DFT-r2SCAN predicts that Ac₃Os [R-3c] has a formation energy of -0.08 eV per atom.
DFT-r2SCAN gives terbium metaborate [C2] a formation energy of -2.93 eV per atom.
DFT-r2SCAN predicts that HgS₄Tl₂ [I-42m] has a formation energy of -0.19 eV per atom.
DFT-r2SCAN predicts that Ba₂S₃Zn [Pnma] has a formation energy of -1.96 eV per atom.
DFT-r2SCAN gives Mo₇Ti [P4/mmm] a formation energy of -0.09 eV per atom.
r²SCAN+rVV10 gives NdOSi₃ [P-3m1] a formation energy of -1.35 eV per atom.
DFT-r2SCAN predicts that HLi₄Si₂ [Cmmm] has a formation energy of -0.31 eV per atom.
r²SCAN+rVV10 predicts that F₁₀H₅Li₄Mg₄Rb₃ [Cmmm] has a formation energy of -2.43 eV per atom.
r²SCAN+rVV10 predicts that monazite-type calcium sulphate has a formation energy of -2.42 eV per atom. Experiment gives CaSO4 (anhydrite, Cmcm) a formation enthalpy of -342.4 kcal/mol (298 K).
DFT-r2SCAN predicts that N₂Zr₃ [R-3c] has a formation energy of -1.58 eV per atom.
DFT-HSE06 gives LiGaWMo2O8 [Cmc21] a formation energy of -1.99 eV per atom.
DFT-r2SCAN gives Ir₂Pt₈Se₁₇Te₃ [Pm] a formation energy of -0.42 eV per atom.
DFT-r2SCAN predicts that Sc3CS2 [C2/m] has a formation energy of -1.78 eV per atom.
DFT-r2SCAN gives As₆Ba₁₁InSb₃ [Iba2] a formation energy of -1.26 eV per atom.
r²SCAN+rVV10 predicts that ZnIn3As3Te [R3m] has a formation energy of -0.37 eV per atom.
DFT-r2SCAN gives Mo₈Si₁₅ [I4/mmm] a formation energy of -0.42 eV per atom.